Computed values

| compound | symmetry | system | theory | result |
|---|---|---|---|---|
| KAsP2O7 | C2/c | - | r²SCAN | D_calc 2.97 g/cm³; energy relative to the most stable decomposition products 47 meV atom⁻¹; cohesive energy E_c 4.85 eV per atom |
| tetragonal Co₄Ni₄Pt | #139 | - | r²SCAN | D_calc 10.97 g/cm³; energy relative to the most stable decomposition products 19 meV atom⁻¹; cohesive energy E_c 4.84 eV per atom; electronic DOS g(E_F) 0.79 per eV per atom |
| Mn5Fe4Sb2Se5 | I4/mmm | - | r²SCAN | D_calc 6.20 g/cm³; energy relative to the most stable decomposition products 98 meV atom⁻¹; cohesive energy E_c 3.77 eV per atom; electronic DOS g(E_F) 0.18 per eV per atom |
| antifluorite Be₂Si | - | - | r²SCAN | D_calc 2.08 g/cm³; cohesive energy E_c 3.84 eV per atom; electronic DOS g(E_F) 0.121 per eV per atom |
| orthorhombic Mg₄Sc₂Zr₃N₉ | #71 | - | r²SCAN | D_calc 4.79 g/cm³; energy relative to the most stable decomposition products 61 meV atom⁻¹; cohesive energy E_c 5.75 eV per atom; electronic DOS g(E_F) 0.23 per eV per atom |
| FePdP | P4/nmm | - | r²SCAN | D_calc 8.12 g/cm³; energy relative to the most stable decomposition products 41 meV atom⁻¹; cohesive energy E_c 4.44 eV per atom; electronic DOS g(E_F) 0.50 per eV per atom |
| tetragonal OsZnGaGe | #102 | - | r²SCAN | D_calc 9.43 g/cm³; cohesive energy E_c 4.19 eV per atom; electronic DOS g(E_F) 0.031 per eV per atom |
| trigonal Zr₄Mo₄Re₃Ru | #156 | - | r²SCAN | D_calc 11.01 g/cm³; energy relative to the most stable decomposition products 70 meV atom⁻¹; cohesive energy E_c 6.40 eV per atom; electronic DOS g(E_F) 0.91 per eV per atom |
| monoclinic FeRh₁₅O₂₄ | #7 | - | r²SCAN+U | D_calc 8.12 g/cm³; energy relative to the most stable decomposition products 8 meV atom⁻¹ |
| Li3Ni7TiO11 | P1 | - | r²SCAN | D_calc 5.62 g/cm³; energy relative to the most stable decomposition products 24 meV atom⁻¹ |
| cubic GaAl₃As₄ | #215 | - | r²SCAN+rVV10 | D_calc 4.12 g/cm³; energy relative to the most stable decomposition products 3 meV atom⁻¹; cohesive energy E_c 3.88 eV per atom |
| orthorhombic distrontium cerate | #55 | - | r²SCAN | D_calc 5.51 g/cm³; energy relative to the most stable decomposition products -36 meV atom⁻¹; cohesive energy E_c 6.04 eV per atom |
| cubic Ba₂InAsO₆ | #225 | - | r²SCAN | D_calc 7.07 g/cm³; energy relative to the most stable decomposition products 130 meV atom⁻¹; cohesive energy E_c 4.91 eV per atom |
| monoclinic Bi₂OSe₂ | #12 | - | r²SCAN+rVV10 | D_calc 7.75 g/cm³; energy relative to the most stable decomposition products 57 meV atom⁻¹; cohesive energy E_c 3.36 eV per atom |
| cubic Be₄SiP₄ | #215 | - | r²SCAN | D_calc 2.37 g/cm³; energy relative to the most stable decomposition products 133 meV atom⁻¹; cohesive energy E_c 3.96 eV per atom; electronic DOS g(E_F) 0.04 per eV per atom |
| rhombohedral Si₂AsP | #160 | - | r²SCAN+rVV10 | D_calc 3.11 g/cm³; energy relative to the most stable decomposition products 20 meV atom⁻¹; cohesive energy E_c 4.18 eV per atom |
| rhombohedral Na₂Pt₃Sb | #166 | - | r²SCAN | D_calc 10.99 g/cm³; energy relative to the most stable decomposition products -5 meV atom⁻¹; electronic DOS g(E_F) 0.32 per eV per atom |
| chalcopyrite MgSnP₂ | - | - | r²SCAN | D_calc 3.40 g/cm³; energy relative to the most stable decomposition products -10 meV atom⁻¹; cohesive energy E_c 3.35 eV per atom |
| tetragonal Mg₂AlSbN₄ | #82 | - | r²SCAN | D_calc 4.17 g/cm³; energy relative to the most stable decomposition products 28 meV atom⁻¹; cohesive energy E_c 4.39 eV per atom |
| BaLaScZrO6 | Pmc21 | - | r²SCAN | D_calc 6.00 g/cm³; energy relative to the most stable decomposition products 29 meV atom⁻¹; cohesive energy E_c 6.96 eV per atom |
| monoclinic InSb₃O₆ | #14 | - | r²SCAN+rVV10 | D_calc 6.07 g/cm³; cohesive energy E_c 4.31 eV per atom |
| monoclinic NaCaTi₃NbV₂Co₆Sb₈ | #6 | - | r²SCAN | D_calc 6.80 g/cm³; cohesive energy E_c 4.21 eV per atom; electronic DOS g(E_F) 0.09 per eV per atom |
| cubic AlZr₄S₈ | #216 | - | r²SCAN+rVV10 | D_calc 3.89 g/cm³; energy relative to the most stable decomposition products 48 meV atom⁻¹; cohesive energy E_c 5.72 eV per atom; electronic DOS g(E_F) 0.45 per eV per atom |
| triclinic In₄ZrTiSe₁₀ | #1 | - | r²SCAN+rVV10 | D_calc 5.52 g/cm³; energy relative to the most stable decomposition products 70 meV atom⁻¹; cohesive energy E_c 3.92 eV per atom |
| trigonal dihafnium nitride | #164 | - | r²SCAN | D_calc 13.25 g/cm³; energy relative to the most stable decomposition products -2 meV atom⁻¹; cohesive energy E_c 7.20 eV per atom; electronic DOS g(E_F) 0.71 per eV per atom |
| MgBi2 | R3m | no spin | r²SCAN+rVV10 | D_calc 7.94 g/cm³; cohesive energy E_c 2.39 eV per atom; electronic DOS g(E_F) 0.075 per eV per atom |
| BaNb3O6 | P-62m | - | GGA-PBEsol | D_calc 5.79 g/cm³; energy relative to the most stable decomposition products -17 meV atom⁻¹; electronic DOS g(E_F) 0.22 per eV per atom |
| orthorhombic Pd₂S₃ | #59 | - | r²SCAN+rVV10 | D_calc 4.84 g/cm³; energy relative to the most stable decomposition products 85 meV atom⁻¹; cohesive energy E_c 3.93 eV per atom |
| trigonal PoS₂ | #164 | - | vdW-DF-cx | D_calc 5.92 g/cm³; energy relative to the most stable decomposition products -70 meV atom⁻¹ |
| Be3CoS4 | P-43m | - | r²SCAN | D_calc 2.88 g/cm³; energy relative to the most stable decomposition products 43 meV atom⁻¹; cohesive energy E_c 4.49 eV per atom |
| rhombohedral Ca₂Mg₂Cu₆Zn₉ | #166 | - | r²SCAN | D_calc 6.22 g/cm³; energy relative to the most stable decomposition products 61 meV atom⁻¹; cohesive energy E_c 2.49 eV per atom; electronic DOS g(E_F) 0.33 per eV per atom |
| Tl2PbVO4 | P21/m | - | r²SCAN+U | D_calc 6.98 g/cm³; energy relative to the most stable decomposition products 72 meV atom⁻¹ |